[DFT-r2SCAN] monoclinic B16HfW15 [C2], dilute Hf dopant: solution energy E_sol of the solute = -1.65 eV, E_sol(dopant) at the solubility limit = 0.53 eV, dopant relaxation volume = 3.4 Å³, vacancy–solute binding energy Eb = -0.30 eV
[DFT-r2SCAN] tetragonal HfSi7Zr16 [I422], dilute Hf dopant (remark: with the Hf on Zr): solution energy E_sol of the solute = -0.24 eV, E_sol(dopant) at the solubility limit = 0.02 eV, dopant relaxation volume = -1.4 Å³, vacancy–solute binding energy Eb = -0.01 eV